Compound & Space group & Case & Method & Result \\
\hline
MnN2Se2 & P-3m1 & +1.5% equibiaxial strain in (0001) & r2SCAN+rVV10 & maximum site-projected spin moment 3.374 Bohr magnetons; total energy per atom referenced to zero strain 1.512 meV/atom; average in-plane stress (tensile positive) 1.058 GPa \\
Sr3LaRuZnO8 & Amm2 & +1.6% equibiaxial strain in (100) & GGA-PBEsol & volume 13.8 Å3/atom \\